gaseous Ti(OiPr)3, name: triisopropoxotitanium by binary-encounter-Bethe (BEB) theory on G0W0 levels//ωB97X-D3(BJ) (remark: not checked against measurements) -> electron-impact ionization rate constant (Maxwellian EEDF, T_e = 2 eV) 8.8e-16 m³/s, electron-impact ionization rate constant (Maxwellian EEDF, T_e = 3 eV) 6.8e-15 m³/s, electron-impact ionization rate constant (Maxwellian EEDF, T_e = 5 eV) 4.5e-14 m³/s, electron-impact ionization rate constant (Maxwellian EEDF, T_e = 10 eV) 2.4e-13 m³/s
gaseous MgPhCl, name: chloro(phenyl)magnesium by binary-encounter-Bethe (BEB) theory on G0W0 levels//ωB97X-D3(BJ) (remark: not checked against measurements) -> electron-impact ionization rate constant (Maxwellian EEDF, T_e = 2 eV) 7.7e-16 m³/s, electron-impact ionization rate constant (Maxwellian EEDF, T_e = 3 eV) 5.7e-15 m³/s, electron-impact ionization rate constant (Maxwellian EEDF, T_e = 5 eV) 3.4e-14 m³/s, electron-impact ionization rate constant (Maxwellian EEDF, T_e = 10 eV) 1.6e-13 m³/s
gaseous ReO3(OH), name: hydroxotrioxorhenium by binary-encounter-Bethe (BEB) theory on G0W0 levels//ωB97X-D3(BJ) (remark: not checked against measurements) -> electron-impact ionization rate constant (Maxwellian EEDF, T_e = 2 eV) 8.7e-17 m³/s, electron-impact ionization rate constant (Maxwellian EEDF, T_e = 3 eV) 1e-15 m³/s, electron-impact ionization rate constant (Maxwellian EEDF, T_e = 5 eV) 9e-15 m³/s, electron-impact ionization rate constant (Maxwellian EEDF, T_e = 10 eV) 5.8e-14 m³/s
gaseous In(OH), name: hydroxoindium by binary-encounter-Bethe (BEB) theory on G0W0 levels//ωB97X-D3(BJ) (remark: not checked against measurements) -> electron-impact ionization rate constant (Maxwellian EEDF, T_e = 2 eV) 2.9e-16 m³/s, electron-impact ionization rate constant (Maxwellian EEDF, T_e = 3 eV) 2e-15 m³/s, electron-impact ionization rate constant (Maxwellian EEDF, T_e = 5 eV) 1.1e-14 m³/s, electron-impact ionization rate constant (Maxwellian EEDF, T_e = 10 eV) 4.9e-14 m³/s
gaseous Cr(C2H4)(CO)4, name: tetracarbonyl(ethylene)chromium by binary-encounter-Bethe (BEB) theory on G0W0 levels//ωB97X-D3(BJ) (remark: not checked against measurements) -> electron-impact ionization rate constant (Maxwellian EEDF, T_e = 2 eV) 7.6e-16 m³/s, electron-impact ionization rate constant (Maxwellian EEDF, T_e = 3 eV) 4.7e-15 m³/s, electron-impact ionization rate constant (Maxwellian EEDF, T_e = 5 eV) 2.7e-14 m³/s, electron-impact ionization rate constant (Maxwellian EEDF, T_e = 10 eV) 1.4e-13 m³/s
gaseous WCl4Br, name: bromotetrachlorotungsten by binary-encounter-Bethe (BEB) theory on G0W0 levels//ωB97X-D3(BJ) (remark: not checked against measurements) -> electron-impact ionization rate constant (Maxwellian EEDF, T_e = 2 eV) 5.5e-16 m³/s, electron-impact ionization rate constant (Maxwellian EEDF, T_e = 3 eV) 4.8e-15 m³/s, electron-impact ionization rate constant (Maxwellian EEDF, T_e = 5 eV) 3.3e-14 m³/s, electron-impact ionization rate constant (Maxwellian EEDF, T_e = 10 eV) 1.7e-13 m³/s
gaseous CrS3, name: chromium trisulfide by binary-encounter-Bethe (BEB) theory on G0W0 levels//ωB97X-D3(BJ) (remark: not checked against measurements; spin-contaminated) -> electron-impact ionization rate constant (Maxwellian EEDF, T_e = 2 eV) 5.6e-16 m³/s, electron-impact ionization rate constant (Maxwellian EEDF, T_e = 3 eV) 4.4e-15 m³/s, electron-impact ionization rate constant (Maxwellian EEDF, T_e = 5 eV) 2.6e-14 m³/s, electron-impact ionization rate constant (Maxwellian EEDF, T_e = 10 eV) 1.2e-13 m³/s
gaseous CHCl=CHCl, name: (Z)-1,2-dichloroethylene by binary-encounter-Bethe (BEB) theory on G0W0 levels//ωB97X-D3(BJ) (remark: not checked against measurements) -> electron-impact ionization rate constant (Maxwellian EEDF, T_e = 2 eV) 2.5e-16 m³/s, electron-impact ionization rate constant (Maxwellian EEDF, T_e = 3 eV) 2.2e-15 m³/s, electron-impact ionization rate constant (Maxwellian EEDF, T_e = 5 eV) 1.5e-14 m³/s, electron-impact ionization rate constant (Maxwellian EEDF, T_e = 10 eV) 7.9e-14 m³/s
gaseous VO(OEt)3, name: triethoxooxovanadium by binary-encounter-Bethe (BEB) theory on Hartree-Fock orbitals with an ωB97M-V threshold (remark: not checked against measurements) -> electron-impact ionization rate constant (Maxwellian EEDF, T_e = 2 eV) 2.4e-16 m³/s, electron-impact ionization rate constant (Maxwellian EEDF, T_e = 3 eV) 2.5e-15 m³/s, electron-impact ionization rate constant (Maxwellian EEDF, T_e = 5 eV) 2.1e-14 m³/s, electron-impact ionization rate constant (Maxwellian EEDF, T_e = 10 eV) 1.3e-13 m³/s
gaseous CH2Cl, name: chloromethyl radical by binary-encounter-Bethe (BEB) theory on G0W0 levels//ωB97X-D3(BJ) (remark: not checked against measurements) -> electron-impact ionization rate constant (Maxwellian EEDF, T_e = 2 eV) 1.7e-16 m³/s, electron-impact ionization rate constant (Maxwellian EEDF, T_e = 3 eV) 1.3e-15 m³/s, electron-impact ionization rate constant (Maxwellian EEDF, T_e = 5 eV) 8.5e-15 m³/s, electron-impact ionization rate constant (Maxwellian EEDF, T_e = 10 eV) 4.4e-14 m³/s
gaseous GeCl3(OCH2CF3), name: trichloro(2,2,2-trifluoroethoxy)germane by binary-encounter-Bethe (BEB) theory on G0W0 levels//ωB97X-D3(BJ) (remark: not checked against measurements) -> electron-impact ionization rate constant (Maxwellian EEDF, T_e = 2 eV) 1.9e-16 m³/s, electron-impact ionization rate constant (Maxwellian EEDF, T_e = 3 eV) 2.3e-15 m³/s, electron-impact ionization rate constant (Maxwellian EEDF, T_e = 5 eV) 1.9e-14 m³/s, electron-impact ionization rate constant (Maxwellian EEDF, T_e = 10 eV) 1.2e-13 m³/s
gaseous SiH2(NEt2), name: (diethylamido)dihydridosilicon by binary-encounter-Bethe (BEB) theory on G0W0 levels//ωB97X-D3(BJ) (remark: not checked against measurements) -> electron-impact ionization rate constant (Maxwellian EEDF, T_e = 2 eV) 7.7e-16 m³/s, electron-impact ionization rate constant (Maxwellian EEDF, T_e = 3 eV) 4.8e-15 m³/s, electron-impact ionization rate constant (Maxwellian EEDF, T_e = 5 eV) 2.8e-14 m³/s, electron-impact ionization rate constant (Maxwellian EEDF, T_e = 10 eV) 1.4e-13 m³/s
gaseous MnH(CO)3, name: tricarbonylhydridomanganese by binary-encounter-Bethe (BEB) theory on G0W0 levels//ωB97X-D3(BJ) (remark: not checked against measurements; a ground state's spin is unsure) -> electron-impact ionization rate constant (Maxwellian EEDF, T_e = 2 eV) 5.1e-16 m³/s, electron-impact ionization rate constant (Maxwellian EEDF, T_e = 3 eV) 3.1e-15 m³/s, electron-impact ionization rate constant (Maxwellian EEDF, T_e = 5 eV) 1.7e-14 m³/s, electron-impact ionization rate constant (Maxwellian EEDF, T_e = 10 eV) 8.6e-14 m³/s
gaseous CH2SiMe3, name: trimethylsilylmethyl radical by binary-encounter-Bethe (BEB) theory on G0W0 levels//ωB97X-D3(BJ) (remark: not checked against measurements) -> electron-impact ionization rate constant (Maxwellian EEDF, T_e = 2 eV) 3.6e-16 m³/s, electron-impact ionization rate constant (Maxwellian EEDF, T_e = 3 eV) 3.1e-15 m³/s, electron-impact ionization rate constant (Maxwellian EEDF, T_e = 5 eV) 2.1e-14 m³/s, electron-impact ionization rate constant (Maxwellian EEDF, T_e = 10 eV) 1.1e-13 m³/s
gaseous MgCl(OH), name: chloro(hydroxo)magnesium by binary-encounter-Bethe (BEB) theory on G0W0 levels//ωB97X-D3(BJ) (remark: not checked against measurements) -> electron-impact ionization rate constant (Maxwellian EEDF, T_e = 2 eV) 1.9e-16 m³/s, electron-impact ionization rate constant (Maxwellian EEDF, T_e = 3 eV) 1.8e-15 m³/s, electron-impact ionization rate constant (Maxwellian EEDF, T_e = 5 eV) 1.2e-14 m³/s, electron-impact ionization rate constant (Maxwellian EEDF, T_e = 10 eV) 6.1e-14 m³/s
gaseous SiH2(NEt2)2, name: bis(diethylamino)silane (BDEAS) by binary-encounter-Bethe (BEB) theory on G0W0 levels//ωB97X-D3(BJ) (remark: not checked against measurements) -> electron-impact ionization rate constant (Maxwellian EEDF, T_e = 2 eV) 8.9e-16 m³/s, electron-impact ionization rate constant (Maxwellian EEDF, T_e = 3 eV) 6.7e-15 m³/s, electron-impact ionization rate constant (Maxwellian EEDF, T_e = 5 eV) 4.3e-14 m³/s, electron-impact ionization rate constant (Maxwellian EEDF, T_e = 10 eV) 2.3e-13 m³/s
gaseous SiBr, name: bromosilylidyne radical by binary-encounter-Bethe (BEB) theory on G0W0 levels//ωB97X-D3(BJ) (remark: not checked against measurements) -> electron-impact ionization rate constant (Maxwellian EEDF, T_e = 2 eV) 6.9e-16 m³/s, electron-impact ionization rate constant (Maxwellian EEDF, T_e = 3 eV) 4e-15 m³/s, electron-impact ionization rate constant (Maxwellian EEDF, T_e = 5 eV) 1.9e-14 m³/s, electron-impact ionization rate constant (Maxwellian EEDF, T_e = 10 eV) 7.9e-14 m³/s
gaseous Ni(O2CH), name: (formato)nickel by binary-encounter-Bethe (BEB) theory on G0W0 levels//ωB97X-D3(BJ) (remark: not checked against measurements) -> electron-impact ionization rate constant (Maxwellian EEDF, T_e = 2 eV) 3e-16 m³/s, electron-impact ionization rate constant (Maxwellian EEDF, T_e = 3 eV) 2.2e-15 m³/s, electron-impact ionization rate constant (Maxwellian EEDF, T_e = 5 eV) 1.3e-14 m³/s, electron-impact ionization rate constant (Maxwellian EEDF, T_e = 10 eV) 6.3e-14 m³/s
gaseous SiH2I, name: iodosilyl radical by binary-encounter-Bethe (BEB) theory on G0W0 levels//ωB97X-D3(BJ) (remark: not checked against measurements) -> electron-impact ionization rate constant (Maxwellian EEDF, T_e = 2 eV) 5.5e-16 m³/s, electron-impact ionization rate constant (Maxwellian EEDF, T_e = 3 eV) 3.9e-15 m³/s, electron-impact ionization rate constant (Maxwellian EEDF, T_e = 5 eV) 2.1e-14 m³/s, electron-impact ionization rate constant (Maxwellian EEDF, T_e = 10 eV) 9.1e-14 m³/s
gaseous SiH2=NH, name: silanimine by binary-encounter-Bethe (BEB) theory on G0W0 levels//ωB97X-D3(BJ) (remark: not checked against measurements) -> electron-impact ionization rate constant (Maxwellian EEDF, T_e = 2 eV) 2.1e-16 m³/s, electron-impact ionization rate constant (Maxwellian EEDF, T_e = 3 eV) 1.7e-15 m³/s, electron-impact ionization rate constant (Maxwellian EEDF, T_e = 5 eV) 1e-14 m³/s, electron-impact ionization rate constant (Maxwellian EEDF, T_e = 10 eV) 5.1e-14 m³/s
gaseous Fe(CO)2(NO)2, name: dicarbonyldinitrosyliron by binary-encounter-Bethe (BEB) theory on G0W0 levels//ωB97X-D3(BJ) (remark: not checked against measurements; spin-contaminated) -> electron-impact ionization rate constant (Maxwellian EEDF, T_e = 2 eV) 4.6e-16 m³/s, electron-impact ionization rate constant (Maxwellian EEDF, T_e = 3 eV) 3e-15 m³/s, electron-impact ionization rate constant (Maxwellian EEDF, T_e = 5 eV) 1.8e-14 m³/s, electron-impact ionization rate constant (Maxwellian EEDF, T_e = 10 eV) 9.3e-14 m³/s
gaseous WCl5(OtBu), name: (tert-butoxo)pentachlorotungsten by binary-encounter-Bethe (BEB) theory on Hartree-Fock orbitals with an ωB97M-V threshold (remark: not checked against measurements) -> electron-impact ionization rate constant (Maxwellian EEDF, T_e = 2 eV) 4.7e-16 m³/s, electron-impact ionization rate constant (Maxwellian EEDF, T_e = 3 eV) 4.6e-15 m³/s, electron-impact ionization rate constant (Maxwellian EEDF, T_e = 5 eV) 3.4e-14 m³/s, electron-impact ionization rate constant (Maxwellian EEDF, T_e = 10 eV) 1.9e-13 m³/s
gaseous PI, name: phosphorus monoiodide by binary-encounter-Bethe (BEB) theory on G0W0 levels//ωB97X-D3(BJ) (remark: not checked against measurements) -> electron-impact ionization rate constant (Maxwellian EEDF, T_e = 2 eV) 5.6e-16 m³/s, electron-impact ionization rate constant (Maxwellian EEDF, T_e = 3 eV) 3.9e-15 m³/s, electron-impact ionization rate constant (Maxwellian EEDF, T_e = 5 eV) 2.1e-14 m³/s, electron-impact ionization rate constant (Maxwellian EEDF, T_e = 10 eV) 8.8e-14 m³/s
gaseous pyridine by binary-encounter-Bethe (BEB) theory on Hartree-Fock orbitals with an ωB97M-V threshold (remark: not checked against measurements) -> electron-impact ionization rate constant (Maxwellian EEDF, T_e = 2 eV) 3.6e-16 m³/s, electron-impact ionization rate constant (Maxwellian EEDF, T_e = 3 eV) 2.7e-15 m³/s
gaseous MnCp(C2Me2)(CO), name: (2-butyne)(carbonyl)(cyclopentadienyl)manganese by binary-encounter-Bethe (BEB) theory on G0W0 levels//ωB97X-D3(BJ) (remark: not checked against measurements; a ground state's spin is unsure) -> electron-impact ionization rate constant (Maxwellian EEDF, T_e = 2 eV) 1.5e-15 m³/s, electron-impact ionization rate constant (Maxwellian EEDF, T_e = 3 eV) 8.6e-15 m³/s, electron-impact ionization rate constant (Maxwellian EEDF, T_e = 5 eV) 4.6e-14 m³/s, electron-impact ionization rate constant (Maxwellian EEDF, T_e = 10 eV) 2.1e-13 m³/s
gaseous MoCp2(NH2), name: amidobis(cyclopentadienyl)molybdenum by binary-encounter-Bethe (BEB) theory on G0W0 levels//ωB97X-D3(BJ) (remark: not checked against measurements) -> electron-impact ionization rate constant (Maxwellian EEDF, T_e = 2 eV) 4.2e-15 m³/s, electron-impact ionization rate constant (Maxwellian EEDF, T_e = 3 eV) 1.8e-14 m³/s, electron-impact ionization rate constant (Maxwellian EEDF, T_e = 5 eV) 7.7e-14 m³/s, electron-impact ionization rate constant (Maxwellian EEDF, T_e = 10 eV) 3e-13 m³/s
gaseous Ta(NEt)I3, name: (ethylimido)triiodotantalum by binary-encounter-Bethe (BEB) theory on G0W0 levels//ωB97X-D3(BJ) (remark: not checked against measurements) -> electron-impact ionization rate constant (Maxwellian EEDF, T_e = 2 eV) 1.4e-15 m³/s, electron-impact ionization rate constant (Maxwellian EEDF, T_e = 3 eV) 9.9e-15 m³/s, electron-impact ionization rate constant (Maxwellian EEDF, T_e = 5 eV) 5.6e-14 m³/s, electron-impact ionization rate constant (Maxwellian EEDF, T_e = 10 eV) 2.5e-13 m³/s
gaseous MgMeCl, name: chloro(methyl)magnesium by binary-encounter-Bethe (BEB) theory on G0W0 levels//ωB97X-D3(BJ) (remark: not checked against measurements) -> electron-impact ionization rate constant (Maxwellian EEDF, T_e = 2 eV) 2.9e-16 m³/s, electron-impact ionization rate constant (Maxwellian EEDF, T_e = 3 eV) 2.5e-15 m³/s, electron-impact ionization rate constant (Maxwellian EEDF, T_e = 5 eV) 1.6e-14 m³/s, electron-impact ionization rate constant (Maxwellian EEDF, T_e = 10 eV) 7.8e-14 m³/s
gaseous MoCl3(NCMe), name: (acetonitrile)trichloromolybdenum by binary-encounter-Bethe (BEB) theory on G0W0 levels//ωB97X-D3(BJ) (remark: not checked against measurements) -> electron-impact ionization rate constant (Maxwellian EEDF, T_e = 2 eV) 8.6e-16 m³/s, electron-impact ionization rate constant (Maxwellian EEDF, T_e = 3 eV) 6.3e-15 m³/s, electron-impact ionization rate constant (Maxwellian EEDF, T_e = 5 eV) 3.7e-14 m³/s, electron-impact ionization rate constant (Maxwellian EEDF, T_e = 10 eV) 1.8e-13 m³/s
gaseous AlCl(OH), name: chloro(hydroxo)aluminium by binary-encounter-Bethe (BEB) theory on G0W0 levels//ωB97X-D3(BJ) (remark: not checked against measurements) -> electron-impact ionization rate constant (Maxwellian EEDF, T_e = 2 eV) 2.8e-16 m³/s, electron-impact ionization rate constant (Maxwellian EEDF, T_e = 3 eV) 2.1e-15 m³/s, electron-impact ionization rate constant (Maxwellian EEDF, T_e = 5 eV) 1.3e-14 m³/s, electron-impact ionization rate constant (Maxwellian EEDF, T_e = 10 eV) 6.3e-14 m³/s
gaseous V(NtBu)Br3, name: tribromo(tert-butylimido)vanadium by binary-encounter-Bethe (BEB) theory on Hartree-Fock orbitals with an ωB97M-V threshold (remark: not checked against measurements; its ionization threshold is unsure) -> electron-impact ionization rate constant (Maxwellian EEDF, T_e = 2 eV) 5.9e-16 m³/s, electron-impact ionization rate constant (Maxwellian EEDF, T_e = 3 eV) 5.1e-15 m³/s, electron-impact ionization rate constant (Maxwellian EEDF, T_e = 5 eV) 3.4e-14 m³/s, electron-impact ionization rate constant (Maxwellian EEDF, T_e = 10 eV) 1.8e-13 m³/s
gaseous Cd(OH)2, name: dihydroxocadmium by binary-encounter-Bethe (BEB) theory on G0W0 levels//ωB97X-D3(BJ) (remark: not checked against measurements) -> electron-impact ionization rate constant (Maxwellian EEDF, T_e = 2 eV) 1.5e-16 m³/s, electron-impact ionization rate constant (Maxwellian EEDF, T_e = 3 eV) 1.4e-15 m³/s, electron-impact ionization rate constant (Maxwellian EEDF, T_e = 5 eV) 9.7e-15 m³/s, electron-impact ionization rate constant (Maxwellian EEDF, T_e = 10 eV) 5.3e-14 m³/s